Experimentally, the (110) surface of GaAs (F-43m) has an electron affinity of 4.07 eV (single crystal, (110) face, photoelectric threshold minus gap). We ran SCAN on the zinc-blende GaAs (110) surface (t$_{film}$ = 12.2 Å) and found that its conduction band minimum below the vacuum level is 4.02 eV. When ZnTe (zincblende, F-43m) is measured, the electron affinity is 3.53 eV (300 K). We ran HSE06@PBE on the hexagonal ZnTe (10$\bar{1}$0) surface [P6$_3$mc] (t$_{film}$ = 11.1 Å) and found that its conduction band minimum below the vacuum level is 3.06 eV. In experiments on CdS (P63mc), the electron affinity is 4.5 eV (n-type). We ran DFT-PBE on the zinc-blende CdS (110) surface (t$_{film}$ = 4.1 Å) and found that its conduction band minimum below the vacuum level is 3.94 eV. We ran DFT-PBEsol on the Zn$_5$SSe$_2$Te$_2$ (11$\bar{2}$0) surface [R3m] (t$_{film}$ = 6.1 Å) and found that its conduction band minimum below the vacuum level is 3.74 eV. When the InGaAlP$_3$ (010) surface [Imm2] (t$_{film}$ = 7.9 Å) is calculated with DFT-r2SCAN, the conduction band minimum below the vacuum level is 4.08 eV. When the GaAl$_4$P$_5$ (100) surface [I$\bar{4}$] (t$_{film}$ = 8.6 Å) is calculated with DFT-PBEsol, the conduction band minimum below the vacuum level is 4.91 eV. When the Ti$_2$Pt$_2$GeSi (11$\bar{2}$0) surface [R3m] (t$_{film}$ = 4.2 Å) is calculated with r2SCANh (remark: doubtful: the step to a band edge, which was taken from another method's bands, may not hold here), the conduction band minimum below the vacuum level is 3.83 eV. We ran PBE+D3(BJ) on a nanosheet of As$_2$Te$_3$ and found that its conduction band minimum below the vacuum level is 3.39 eV. When the HfSnO$_4$ (010) surface [P2$_1$/c] (t$_{film}$ = 7.2 Å) is calculated with DFT-PBE, the conduction band minimum below the vacuum level is 5.20 eV. We ran DFT-r2SCAN on the (10-10) surface of MgTe [P63mc] (12.0 Å film) and found that its conduction band minimum below the vacuum level is 3.41 eV. We ran rSCAN on the GaB$_2$N$_3$ (100) surface [Imm2] (t$_{film}$ = 4.1 Å) and found that its conduction band minimum below the vacuum level is 4.51 eV. When the (010) surface of Rb2Cs2Se3S3 [Cm] (8.0 Å film) is calculated with DFT (LDA), the conduction band minimum below the vacuum level is 3.28 eV. We ran DFT-r2SCAN on the Cd$_2$HgSTe$_2$ (010) surface [Imm2] (t$_{film}$ = 8.9 Å) and found that its conduction band minimum below the vacuum level is 4.49 eV. When a sheet of SnPtSe4 [P2/m] (4 layers) is calculated with rVV10, the conduction band minimum below the vacuum level is 5.07 eV. When the monoclinic Ba$_2$BiTaO$_6$ (010) surface (t$_{film}$ = 9.0 Å) is calculated with DFT-PBEsol, the conduction band minimum below the vacuum level is 3.58 eV. When the In$_2$GaP$_3$ (010) surface [Imm2] (t$_{film}$ = 6.1 Å) is calculated with DFT-r2SCAN, the conduction band minimum below the vacuum level is 4.32 eV.